DFT results

compound & system & theory & remark & d_min(Al–Cl) [Å] & Al-Cl bond length (max) [Å] & interatomic distance of the Al-O bond (adsorbate to substrate) [Å] & height z (z = 0 at the top heavy atom of the adsorbate-free surface) [Å] \\
\hline
Si0.5Ge0.5(100) with all dimers as OH–Si–Ge–H, alternating in orientation along the row & Al atom (bonded to 3 Cl, and to O of the surface) of intact adsorbed AlCl3, coverage 0.82 per nm² & r2SCAN+rVV10 & one random arrangement of the alloy & 2.09 & 2.13 & 1.85 & 1.4 \\